TASK on r2SCAN geometries run on H-substituted InGaZnO4 (R3m, 6.25% of the O sublattice, 3.1×10²¹ cm⁻³), crystal with Ga and Zn in separate layers, periodic array of neutral dopants, site beside 1 Ga and 3 Zn, at the undoped r2SCAN lattice, no spin-orbit coupling (remark: the same calculation in HSE06 missed its lab check) finished: theoretical change in Eg on adding as many electrons to the undoped host in jellium = -0.074 eV, shift of the absorption edge to higher energy in the dopant-free host with the same number of extra electrons in jellium = 1.866 eV, Drude effective mass of the pure host with as many conduction electrons on a homogeneous positive background = 0.649 m_0, unscreened free-carrier plasma energy of the undoped crystal with as many electrons and a uniform neutralising background = 2.55 eV
r2SCAN meta-GGA run on Ge (Fd-3m) with Bi on 3.12% of the Ge sites (1.4×10²¹ cm⁻³), periodic array of neutral dopants, at the undoped r2SCAN lattice, no spin-orbit coupling, conduction band edge taken at L (remark: the same calculation in HSE06 missed its lab check; the band edge that is followed isn't the host's outermost in this method) finished: theoretical change in Eg on adding as many electrons to the undoped host in jellium = -0.012 eV
HSE06 on r2SCAN geometries run on β-Ga2O3 (space group C2/m) doped with 3.2×10²¹ cm⁻³ F (5.56% substitution on the O sublattice), periodic array of neutral dopants, site beside 3 Ga (1 of them tetrahedral), at the undoped r2SCAN lattice, site symmetry m, no spin-orbit coupling (remark: this method missed its lab check; another form is close in energy, and other methods may prefer it) finished: theoretical change in Eg on adding as many electrons to the undoped host in jellium = -0.297 eV, shift of the absorption edge to higher energy in the dopant-free host with the same number of extra electrons in jellium = 1.768 eV, Drude effective mass of the pure host with as many conduction electrons on a homogeneous positive background = 0.539 m_0, unscreened free-carrier plasma energy of the undoped crystal with as many electrons and a uniform neutralising background = 2.85 eV
LAK on r2SCAN+rVV10 geometries run on hexagonal 2H-MoSe2 (P63/mmc) with Se sites 1.56% occupied by P (5.0×10²⁰ dopants/cm³), bulk layered crystal, periodic array of neutral dopants, at the undoped r2SCAN+rVV10 lattice, no spin-orbit coupling (remark: the same calculation in HSE06 missed its lab check) finished: theoretical host band gap change from the same number of free holes alone (jellium countercharge, no dopant atoms) = 0.002 eV
HSE06 on r2SCAN geometries run on Si3Ge in the P-4m2 structure with 3.12% substitution of Ge by Sb (3.8×10²⁰ cm⁻³), ordered alloy, periodic array of neutral dopants, at the undoped r2SCAN lattice, no spin-orbit coupling (remark: this method missed its lab check) finished: theoretical change in Eg on adding as many electrons to the undoped host in jellium = -0.017 eV
TASK on r2SCAN geometries run on 4H-SiC (P63mc) with Sb on 1.56% of the Si sites (7.6×10²⁰ cm⁻³), periodic array of neutral dopants, site beside 4 C (hexagonal), at the undoped r2SCAN lattice, site symmetry 3m, no spin-orbit coupling (remark: the same calculation in HSE06 missed its lab check; another form is close in energy, and other methods may prefer it) finished: theoretical change in Eg on adding as many electrons to the undoped host in jellium = -0.020 eV, Drude effective mass of the pure host with as many conduction electrons on a homogeneous positive background = 0.407 m_0, unscreened free-carrier plasma energy of the undoped crystal with as many electrons and a uniform neutralising background = 1.60 eV
HSE06 on r2SCAN geometries run on Si3Ge in the P-4m2 structure with 2.08% substitution of Si by In (7.5×10²⁰ cm⁻³), ordered alloy, periodic array of neutral dopants, site beside 2 Si and 2 Ge, at the undoped r2SCAN lattice, site symmetry mm2, no spin-orbit coupling (remark: this method missed its lab check; another form is close in energy, and other methods may prefer it) finished: theoretical host band gap change from the same number of free holes alone (jellium countercharge, no dopant atoms) = -0.022 eV, optical effective mass m*_opt of the dopant-free host with as many holes and a uniform neutralizing background = 0.343 m_0, unscreened plasma energy of the pristine host with as many holes and a uniform compensating background charge = 1.74 eV
r2SCAN meta-GGA run on Zr-substituted InGaZnO4 (R3m, 25% of the Zn sublattice, 3.1×10²¹ cm⁻³), crystal with Ga and Zn in separate layers, periodic array of neutral dopants, at the undoped r2SCAN lattice, no spin-orbit coupling (remark: the same calculation in HSE06 missed its lab check) finished: theoretical change in Eg on adding as many electrons to the undoped host in jellium = -0.028 eV, shift of the absorption edge to higher energy in the dopant-free host with the same number of extra electrons in jellium = 2.698 eV, Drude effective mass of the pure host with as many conduction electrons on a homogeneous positive background = 0.786 m_0, unscreened free-carrier plasma energy of the undoped crystal with as many electrons and a uniform neutralising background = 3.28 eV
TASK on r2SCAN geometries run on Si3Ge (P-4m2) with Sb on 4.17% of the Si sites (1.5×10²¹ cm⁻³), ordered alloy, periodic array of neutral dopants, site beside 2 Si and 2 Ge, at the undoped r2SCAN lattice, site symmetry mm2, no spin-orbit coupling (remark: the same calculation in HSE06 missed its lab check; another form is close in energy, and other methods may prefer it) finished: theoretical change in Eg on adding as many electrons to the undoped host in jellium = -0.044 eV
r2SCAN meta-GGA run on As-site-doped InAs (F-43m) with 5.6×10²⁰ S atoms per cm³ (3.12% of that sublattice), periodic array of neutral dopants, at the undoped r2SCAN+rVV10 lattice, no spin-orbit coupling (remark: the same calculation in HSE06 missed its lab check) finished: theoretical change in Eg on adding as many electrons to the undoped host in jellium = -0.008 eV
TASK on r2SCAN geometries run on GaN (P63mc) with O on 1.39% of the N sites (6.1×10²⁰ cm⁻³), periodic array of neutral dopants, at the undoped r2SCAN lattice, no spin-orbit coupling (remark: the same calculation in HSE06 missed its lab check) finished: theoretical change in Eg on adding as many electrons to the undoped host in jellium = -0.024 eV, shift of the absorption edge to higher energy in the dopant-free host with the same number of extra electrons in jellium = 1.050 eV, Drude effective mass of the pure host with as many conduction electrons on a homogeneous positive background = 0.362 m_0, unscreened free-carrier plasma energy of the undoped crystal with as many electrons and a uniform neutralising background = 1.53 eV
r2SCAN meta-GGA run on diamond-structure Ge (Fd-3m) in which Bi replaces 0.463% of the atoms (N_Bi = 2.0×10²⁰ cm⁻³), periodic array of neutral dopants, at the undoped r2SCAN lattice, no spin-orbit coupling, conduction band edge taken at L (remark: the same calculation in HSE06 missed its lab check; the band edge that is followed isn't the host's outermost in this method) finished: theoretical change in Eg on adding as many electrons to the undoped host in jellium = -0.002 eV
HSE06 on r2SCAN geometries run on 4H-SiC (P63mc) with Bi on 6.25% of the Si sites (3.0×10²¹ cm⁻³), periodic array of neutral dopants, site beside 4 C (quasi-cubic), at the undoped r2SCAN lattice, site symmetry 3m, no spin-orbit coupling (remark: this method missed its lab check; another form is close in energy, and other methods may prefer it) finished: theoretical change in Eg on adding as many electrons to the undoped host in jellium = -0.092 eV, Drude effective mass of the pure host with as many conduction electrons on a homogeneous positive background = 0.482 m_0, unscreened free-carrier plasma energy of the undoped crystal with as many electrons and a uniform neutralising background = 2.94 eV
TASK on r2SCAN geometries run on 4H-SiC (P63mc) with B on 2.78% of the Si sites (1.3×10²¹ cm⁻³), periodic array of neutral dopants, site beside 4 C (hexagonal), at the undoped r2SCAN lattice, site symmetry 3m, no spin-orbit coupling (remark: the same calculation in HSE06 missed its lab check; another form is close in energy, and other methods may prefer it) finished: theoretical host band gap change from the same number of free holes alone (jellium countercharge, no dopant atoms) = 0.035 eV, optical effective mass m*_opt of the dopant-free host with as many holes and a uniform neutralizing background = 1.02 m_0, unscreened plasma energy of the pristine host with as many holes and a uniform compensating background charge = 1.35 eV
TASK on r2SCAN geometries run on B-doped ZnO (P63mc, 6.25% of Zn sites substituted, 2.6×10²¹ cm⁻³), periodic array of neutral dopants, at the undoped r2SCAN lattice, no spin-orbit coupling (remark: the same calculation in HSE06 missed its lab check) finished: theoretical change in Eg on adding as many electrons to the undoped host in jellium = -0.145 eV, shift of the absorption edge to higher energy in the dopant-free host with the same number of extra electrons in jellium = 1.833 eV, Drude effective mass of the pure host with as many conduction electrons on a homogeneous positive background = 0.556 m_0, unscreened free-carrier plasma energy of the undoped crystal with as many electrons and a uniform neutralising background = 2.56 eV